With PET-OMat-S (machine-learned potential), we obtain for Mn₂CoGa (F4̄3m) a volume per atom of 12 Å^3/atom.
With SOGGA, we obtain for CsNiS₂ (R3̄m) a density of states within about 0.4 eV of the Fermi energy of 0.653 states/eV per atom, a spin polarisation of the electronic states near the Fermi level of 45.02 % and a maximum site-projected spin moment of 0.610 μ_B.
With DFT (r2SCAN), we obtain for BaNiS₃ (P6₃/mmc) a heat of formation of -1.1 eV per atom.
With LDA (VWN), we obtain for MoNi3 (P4/mmm) (remark: doubtful) a maximum site-projected spin moment of 0.000 μ_B.